First-principles data

r2SCAN run on monoclinic Cr2Sb2Fe2O9 (P21/c) finished: magnetization M = 0.0 μ_B/atom